Calculated properties

Formula  Symmetry  Case  Theory  Remark  Result
a-ZrO2 on a-Al2O3  -  Zr atom (bonded to 6 O at 2.04 to 2.31 Å; 3.6 Å from the defect's centre; 3.6 Å into the amorphous ZrO2 from the interface) at an O vacancy (charge +2; 4.2 Å into the amorphous ZrO2 from the interface) in a stack  r2SCAN ΔSCF on HSE06 geometries  atoms' shifts narrowly missed their lab check; one small model of the interface; includes a wider rearrangement of the stack; atoms move off their sites  core-level Zr 3d binding-energy shift (relative to the same atom without the defect) 0.35 eV
a-ZrO2 on a-SiO2  -  Zr atom (bonded to 6 O at 1.94 to 2.55 Å; 2.8 Å from the defect's centre; 1.8 Å into the amorphous ZrO2 from the interface) at interstitial H (charge +1; 0.9 Å into the amorphous ZrO2 from the interface) in a stack  HSE06 ΔSCF  atoms' shifts narrowly missed their lab check; one small model of the interface; includes a wider rearrangement of the stack  core-level Zr 3d binding-energy shift (relative to the same atom without the defect) 0.15 eV
HfZrO4  Pc  La on Zr's site next to Sr on Hf's site, polar orthorhombic phase, Hf and Zr in alternate (001) planes, charge -1, atom: Zr with 8 O at 1.99 to 2.56 Å, 3.8 Å from the defect  r2SCAN ΔSCF  such values missed their lab check, which had only other elements  core-level Zr 3d binding-energy shift (relative to the perfect crystal) -0.34 eV; initial-state part of the Zr 3d shift (relative to the perfect crystal) -0.35 eV; final-state (screening) part of the Zr 3d shift (relative to the perfect crystal) 0.01 eV